DFT results

r2SCAN run on tetragonal PdTiZr (P4/mmm), (101) surface, 12.2 Å thick film finished: mean distance to the nearest neighbour = 2.722 Å, distance between the film's outermost nuclei = 11.00 Å, shortest distance between two atoms = 2.550 Å
HISS run on LaPtGe2 (Cmcm), (001) surface, 6.6 Å film (remark: doubtful: it includes the strain energy of another functional's geometry) finished: surface energy = 1.2 J/m2
PBEsol run on trigonal Fe3CrSb4 (P-3m1) finished: lattice constant a = 3.939 Å, lattice constant c = 10.25 Å, density = 8.514 g/cm³, mean distance to the nearest neighbour = 2.547 Å, shortest distance between two atoms = 2.463 Å
LDA run on sinoite (Si2N2O), silicon-site molybdenum, 1 out of 24 finished: net spin moment of the cell = 2.001 μB, largest spin moment on one atom = 1.501 μB
r2SCAN run on rhombohedral Y8GeSe3S3 (R-3m), neutral yttrium vacancy (5-fold site), supercell of 30 atoms finished: mean outward shift of the defect site's first shell of neighbours = -0.009 Å, largest shift of a host atom = 0.054 Å
PBEsol run on BaPtCu (P-6m2), neutral B interstitial, 24-atom cell finished: density of states within about 0.4 eV of the Fermi level = 0.422 states/eV per atom
r2SCAN+D3(BJ) run on trigonal WV2 (P-3m1), (10-10) surface, 14.7 Å thick film finished: density of states within about 0.2 eV of the Fermi level = 1.216 states/eV per atom
PBEsol run on CdNiF4, (010) film, about 10 Å thick ({110} on the underlying tetragonal axes), with H for the outermost F finished: work function = 4.7 eV
HSE06+D3(BJ) run on monoclinic AsSeCl (C2/m) finished: computed widest gap near the Fermi level = 1.553 eV, computed gap between filled and empty levels = 1.553 eV
PBEsol+DMFT run on AlB2-type MnB2 (P6/mmm), manganese-site beryllium, 1 out of 8 finished: largest lasting moment of a d shell in the paramagnet = 2.180 μB, largest instantaneous moment of a d shell = 2.753 μB
r2SCAN run on triclinic Ag3As2O8 (P-1), neutral silver vacancy (4-fold site), 26-atom supercell, elemental reference states finished: defect formation energy = 2.3 eV
r2SCAN+rVV10 run on tetragonal Ru2MgGe2 (I4/mmm), magnesium-site manganese, 1 out of 5 finished: density of states within about 0.4 eV of the Fermi level = 0.357 states/eV per atom, spin polarisation near the Fermi level = -7.78 %, net spin moment of the cell = 4.926 μB, largest spin moment on one atom = 4.636 μB
BEEF-vdW run on trigonal Sn3NiIr2Sc3 (P31m), neutral tin antisite on the iridium site, supercell of 27 atoms finished: density of states within about 0.4 eV of the Fermi level = 0.385 states/eV per atom
HSE06 run on tetragonal ordered ScSe0.8S0.2 (I4/m), selenium-site chlorine, 1 out of 12 finished: substitution energy = 1.4 eV
HSE06 run on zircon-type CeSiO4, (110) surface, 4.9 Å thick film finished: computed band gap = 3.4 eV
HISS run on tetragonal YBa2O3F (P4/nmm), barium-site strontium (5-fold site), 1 out of 8 finished: computed widest gap near the Fermi level = 5.609 eV, computed gap between filled and empty levels = 5.609 eV